In experiments on Nb2O5 (orthorhombic, Pbam), the band gap is 3.5 eV. Nb2O5 (space group P-1, triclinic) was studied in M06, where its calculated E_g^dir equals 5.502 eV.
Within optB88-vdW, Ti2SSeTe2 (space group R3m) is found to have a calculated E_g^dir of 0.587 eV.
Ge13Si3 (space group R3m, rhombohedral) was studied in DFT (PBEsol), where its calculated E_g^dir equals 0.277 eV.
C18H8Se4 (space group P2_1/c, monoclinic) (same cell size and shape as C18H8S4) was studied in r2SCAN+D3(BJ), where its calculated E_g^dir equals 1.701 eV.
Bi2CaSr2 (space group Cmc2_1, orthorhombic) (biaxially strained by +1% in the (001) plane) was studied in DFT (PBEsol) (remark: doubtful: the gap is so narrow that the bands may be crossed or inverted), where its calculated E_g^dir equals 0.138 eV.
Within HSE06+D3, C4H4O2 (space group P2_1, monoclinic) (at a pressure of 0.5 GPa) is found to have a calculated E_g^dir of 4.989 eV.
ZnInSiN3 (space group Cc) (on the lattice of ZnInGeN3) was studied in DFT (PBEsol), where its calculated E_g^dir equals 1.554 eV.
BiRhSe (space group P2_13, cubic) was studied in DFT-LDA, where its calculated E_g^dir equals 0.695 eV.